Calculated properties

r2SCAN with HSE06 band edges gives the S_i defect in wurtzite ZnS a 0–0 transition energy for hole capture starting from charge state -2 of 2.74 eV, a lattice reorganization energy λ (h⁺ capture, initial q = -2) of 1.00 eV, an average phonon energy for hole capture in charge state -2 of 17 meV, a lower limit on the Huang–Rhys factor for hole capture by a center of charge -2 of 59.3, a classical hole capture barrier from the configuration coordinate diagram (initial charge -2) of 0.75 eV and a peak emission energy Eem for hole capture at charge -2 (if radiative) of 1.74 eV.

r2SCAN+rVV10 gives the (0001) surface of Pd2Te3 (P-3m1) (outermost layer Te, subsurface Pd and Te) a WF of 4.89 eV.

DFT-r2SCAN predicts that a dilute solid solution of copper in RuMg7Y3 (P6_3/mmc) (remark: it replaces Ru) has an enthalpy of solution at saturation of 0.35 eV and a volume change ΔV of -1.6 Å³ per solute atom.

DFT-r2SCAN predicts that a random alloy of Pt0.5Ni0.5Ge (Pnma) has a ΔHf of -0.36 eV/atom.

r2SCAN+U predicts that the (010) surface of MnSrO3 (C222_1) (outermost layer half a plane of Sr2O2, subsurface 2 O) has an E_surf of 1.08 J/m².

DFT-HSE06 gives the S_i defect in Hg2MgS3 (Cmc2_1) (remark: further charges may be stable) a (+4/+3) CTL above the VBM of 0.06 eV, a (+4/+3) CTL below the CBM of 1.69 eV, a (+3/+2) CTL above the VBM of 0.10 eV, a (+3/+2) CTL below the CBM of 1.65 eV, a (+2/0) CTL above the VBM of 0.76 eV and a (+2/0) CTL below the CBM of 1.00 eV.

DFT-r2SCAN gives the (10-1) surface of SnSrSiS4 (P2_1/m) (outermost layer Sr, subsurface S, from the bulk band edges) an E_vac − E_CBM of 2.84 eV.

r2SCAN with HSE06 band edges predicts that the Sb_Ge defect in BaGeTeO6 (P312) (in the growth that favours it most) (remark: further charges may be stable) has a formation energy E_f of the defect with charge +1 for a Fermi level at the top of the valence band of -2.82 eV and a formation energy E_f of the defect with charge -1 for a Fermi level at the top of the valence band of 6.21 eV.

DFT-r2SCAN predicts that the (100) surface of Zn3Ho (Pnma) (outermost layer Zn, subsurface Zn) has a change in distance of the outermost Zn atoms from the slab midplane on relaxation of -0.25 Å.

r2SCAN with HSE06 band edges predicts that the Mg_Al defect in Al2ZnSe4 (I-4) (site 2b at 0 0 0.5) (remark: further charges may be stable) has a PL band width W(300 K) for electron capture by the 0 state of 0.42 eV.

DFT-r2SCAN gives the (100) surface of CuPdSc2 (P4/mmm) (outermost layer half a plane of Sc, subsurface PdCu) a WF of 3.20 eV.

r2SCAN with HSE06 band edges gives Ag2PSe3 (P2_12_12_1) a p-type pinning energy E_pin(p) − E_VBM of -0.25 eV.